DFT results

Q: What does r²SCAN give for NaSr₄YAlCm(BO₃)₆ (space group No. 1)?
A: The shear modulus G is 47 GPa and the E-modulus is 121 GPa.

Q: What does r²SCAN+rVV10 give for GdAg₁₂Cd₁₁ZnGa₁₁Te₃₆ (space group No. 8)?
A: The shear modulus G is 13 GPa and the E-modulus is 35 GPa.

Q: What does r²SCAN+rVV10 give for Rb31Ga(BF4)2Br24Cl6 (space group R3m)?
A: The shear modulus G is 8 GPa and the E-modulus is 20 GPa.

Q: What does r²SCAN give for quartz-type GeO₂?
A: The shear modulus G is 27 GPa and the E-modulus is 67 GPa.
In experiments on GeO2 (amorphous, glass), the Young's modulus is 43.3 GPa. In experiments on GeO2 (rutile structure, P42/mnm), the shear modulus is 150.8 GPa (298 K, isotropic average).

Task: estimate the r²SCAN result for NdNi₂Ge₂ (space group No. 139).
Answer: shear modulus G 54 GPa and E-modulus 142 GPa

Q: What does r²SCAN give for TiGe₂NbO₆ (space group No. 1)?
A: The shear modulus G is 24 GPa and the E-modulus is 58 GPa.

Q: What does r²SCAN give for LiMgInTeO6 (space group R3)?
A: The shear modulus G is 82 GPa and the E-modulus is 207 GPa.

Task: estimate the r²SCAN+U result for Ca₄Ni₃Sc(P₂O₇)₄ (space group No. 1).
Answer: shear modulus G 40 GPa and E-modulus 103 GPa

Task: estimate the r²SCAN+rVV10 result for (NH₄)₃RbSn₄Cl₁₂ (space group No. 1).
Answer: shear modulus G 4 GPa and E-modulus 11 GPa

Task: estimate the r²SCAN result for Ti₅PbC₄ (space group No. 194).
Answer: shear modulus G 133 GPa and E-modulus 322 GPa

Task: estimate the r²SCAN result for Ta₁₂Nb₃Hg₃N₇ (space group No. 162).
Answer: shear modulus G 112 GPa and E-modulus 291 GPa

Q: What does r²SCAN give for Sc₅Zr₂Ta₃Os₁₀ (space group No. 12)?
A: The shear modulus G is 121 GPa and the E-modulus is 308 GPa.

Q: What does r²SCAN+U give for layered LiFeO₂?
A: The shear modulus G is 79 GPa and the E-modulus is 198 GPa.

Q: What does r²SCAN+rVV10 give for NiSe₆I₂ (space group No. 2)?
A: The shear modulus G is 13 GPa and the E-modulus is 31 GPa.

Task: estimate the r²SCAN result for Sc10C5Sb4HF (space group P-3m1).
Answer: shear modulus G 64 GPa and E-modulus 160 GPa

Task: estimate the r²SCAN+rVV10 result for CdCoS2 (space group Pna21).
Answer: shear modulus G 23 GPa and E-modulus 62 GPa